First-principles data

## zincite (ZnO), (N_O + V_Zn) complex, net spin moment: 2 μB for charge +1, 1 μB for charge 0, metastable defect configuration for charge +1
DD-r2SCAN results
remark: one charge is never the lowest (negative U)
generalized coordinate change ΔQ, charge states +1/0: 3.41 amu^½ Å
maximum ionic displacement between the +1 and 0 charge states: 0.20 angstrom

## bixbyite In2O3 [Ia-3], Mo on In's site next to N on O's site, charge +2, C1 symmetry, local vibrational mode: the 3rd highest of 4 found about its light atoms, mostly of atoms other than the defect's N, in a phonon gap
r2SCAN meta-GGA results
remark: its lab check passed, but had no case like this
harmonic vibrational frequency: 282 1/cm
harmonic LVM frequency (defect nitrogen as ¹⁵N instead of ¹⁴N): 281 1/cm

## α-cristobalite SiO2 (101) with silanol number α_OH = 4.9 nm⁻² (single silanols), surface O atom (bonded to Si, and to In of the adsorbate; 0.4 Å below the adsorbate-free surface's top heavy atom) beside the adsorbed product of the step O-InCl2* + Sb(SiMe3)3 → O-InCl(Sb(SiMe3)2)* + SiMe3Cl (earlier: InCl3 monomer binds at O-H and loses Cl as HCl), 0.61 nm⁻² coverage
HSE06 ΔSCF on r2SCAN+rVV10 geometries results
remark: its lab check passed, but had no case like this; the product may have lower forms; less sure, as electrons probably drifted into a level that the hole pulls down
E_B(O 1s) (adsorbate-free surface E_vac = 0, calibrated to one experimental line): 536.00 eV
binding energy offset of the oxygen 1s photoemission peak from the substrate's own peak: -1.96 eV

## AuAl2 [Fm-3m, No. 225], free-standing 0.69 nm thick (111) film, 6 atomic planes, both surfaces ending in Al 0.87 Å above the adjacent Au plane as cut
PBEsol + non-self-consistent spin-orbit coupling on rescaled r2SCAN geometries results
DOS at E_F: 0.671 states/(eV atom)

## reaction of adsorbed TiI4 with adsorbed SiI3 to adsorbed TiI3 and adsorbed SiI4 on Si-terminated TiSi(210) (axes b < c < a)
harmonic transition-state theory on optB88-vdW//rev-vdW-DF2 results
remark: the same calculation in rev-vdW-DF2 missed its lab check on barriers; an adsorbate has partly split; further bonds break past the saddle
lg(k_f/s⁻¹) at 200 °C, site-normalised, unit coverages: 7.1
lg(k_f/s⁻¹) at 300 °C, site-normalised, unit coverages: 8.1
lg(k_f/s⁻¹) at 400 °C, site-normalised, unit coverages: 8.8
log10 of the reverse rate constant in s⁻¹ at 300 °C, per site at unit coverages: 8.9

## Ga vacancy near the Al2O3/As-terminated In0.5Ga0.5As(001) interface, 8.4 Å into In0.5Ga0.5As from interface 2, lower As-terminated (001) In0.5Ga0.5As against Al2O3, site bonded to 4 As
HSE06 hybrid DFT results
remark: one site in one model; the defect moves or rebonds away from this site; this method missed its lab check
defect effective U parameter centered on charge state -1: -0.53 eV

## InAs [F-43m, No. 216], tensile loading in the [211] direction, uniaxial stress state
HSE06 on r2SCAN geometries results
remark: on a coarse k-mesh that may miss the band edges
band gap at the r2SCAN maximum stress: 0.00 eV

## amorphous In-Ga-Zn oxide (In:Ga:Zn = 5:1:6), O atom (bonded to 3 In; to 2 In and 1 Zn without the defect; 3.91 Å from the defect) at interstitial H (charge +1; as a hydroxyl; nearest metals Zn at 2.4 Å, Zn at 2.4 Å, In at 2.6 Å, Ga at 2.7 Å and In at 2.9 Å)
r2SCAN meta-GGA results
remark: such values missed their lab check; a learned potential made the glass; the sign means little, as η is near 1
¹⁷O QCC (C_Q): 2.50 MHz
electric field gradient asymmetry parameter: 0.93